Calculated properties

Crystal; Space group; Theory; Result
triclinic C18H24CdN10O6; P-1; r2SCAN+rVV10; "4d-projected electron count per Cd site in the occupied bands 10; cadmium 4d band centre (filled states only, valence band top at zero) -6.42 eV; 2p-projected electron count per C site in the occupied bands 2.8; carbon 2p band centre (filled states only, valence band top at zero) -5.03 eV; 2p-projected electron count per O site in the occupied bands 4.5; oxygen 2p band centre (filled states only, valence band top at zero) -3.33 eV"
trigonal InSrIO6; P-31c; r2SCAN; "2p-projected electron count per O site in the occupied bands 5.0; oxygen 2p band centre (filled states only, valence band top at zero) -2.02 eV"